α-cristobalite SiO2(101) with an F coverage of 4.9 nm⁻², ligand transfer F* + AlH(CH3)2 → H* + AlF(CH3)2, which hands H to a top Si atom (originally bonded to 3 O and 1 F), cell area 1.63 nm² by RPBE//r2SCAN+rVV10 (remark: not checked against measurements) => adsorption energy before reaction (negative if bound) 0.09 eV, reaction energy from the separated reactants to the separated products -0.60 eV, reaction energy from the separated reactants to the adsorbed products, before desorption -0.13 eV, E_des of the gaseous product -0.47 eV
hydrogen-terminated silicon (110) with one Si-H bond per top-layer atom, etch step (*Si)(*SiH)SiCl2 + HCl(g) → (*Si)SiCl3 + *SiH2 (HCl breaking the Si-Si chain bond; once the site has reacted with 1 HCl), in-plane cell area of 1.25 nm² by HSE06-D3(BJ)//r2SCAN+rVV10 with a CCSD(T) cluster correction (remark: not checked against measurements) => reactant adsorption energy (negative if bound) -0.22 eV
chlorine-passivated (2×1) reconstruction of the germanium (001) surface, outside the reaction site, reaction SnH4(g) → SnH3* + H* (dissociative adsorption) at the two atoms of one dimer (bare Ge and bare Ge), surface supercell of 2.56 nm² by HSE06-D3(BJ)//r2SCAN+rVV10 (remark: not checked against measurements) => adsorption energy before reaction (negative if bound) -1.02 eV, energy change on going from the separated reactants to the product -2.25 eV
β-Si3N4(0001) surface with 6.0 NH2/nm² and 6.0 NH/nm², reaction N-SiCl3* + NH2 → N-SiCl2(NH2)* + Cl (ligand's substitution by a radical; following N-H* + SiCl4 → N-SiCl3* + HCl; the grafted Si is bonded to one NH of the surface), surface supercell of 1.50 nm² by RPBE//r2SCAN+rVV10 (remark: not checked against measurements; the surface has already gained unpaired spins) => adsorption energy before reaction (negative if bound) -0.54 eV